Calculated properties

Crystal & Symmetry & Case & Functional & Remark & Result \\
\hline
ScAgZnAl & F-43m & on the lattice of ScCuZnAl & GGA-PBEsol & - & elastic constant C44 91.75 GPa; Poisson's ratio (Hill average) 0.344; longitudinal speed of sound in a polycrystal 5.782 km/s; transverse speed of sound in a polycrystal 2.817 km/s; elastic Debye temperature 382.0 K \\
orthorhombic NaTaO₃ & No. 63 & - & GGA-PBEsol & doubtful & hole mass (harmonic mean over directions) 1.773 m_e \\
Na2ScSbTe4 & P2/m & - & GGA-PBEsol & doubtful & mean electronic relative permittivity 12.58; long-wavelength refractive index (mean over directions) 3.547 \\
triclinic TaVSe₅ & No. 2 & - & GGA-PBEsol & - & volume 21 Å³ per atom \\
triclinic Li₂HgGeS₃Se & No. 1 & P1 order with 50% unlike pairs & HSE & - & formation energy -0.8 eV per atom \\
trigonal CdHgZn₄Te₆ & No. 156 & - & r²SCAN & - & volume 31 Å³ per atom \\
tetragonal K₂BaIrO₄ & No. 119 & -1% biaxial strain in the (001) plane & GGA-PBEsol & - & volume 17 Å³ per atom \\
trigonal HfPt₂S₆ & No. 162 & - & LDA & - & volume 20 Å³ per atom \\
tetragonal Ni₅CdP & No. 123 & - & r²SCAN & - & bulk modulus 182 GPa \\
tetragonal Mg₂GeO₄ & No. 122 & - & LDA & - & mean electron effective mass 0.35 electron masses \\
tetragonal CaLaRu₄Ge₄ & No. 123 & - & rev-vdW-DF2 & doubtful: it includes the strain energy of another functional's geometry & formation energy -0.6 eV per atom \\
BaScAgTe3 & Cmcm & - & GGA-PBEsol & - & volume 29 Å³ per atom \\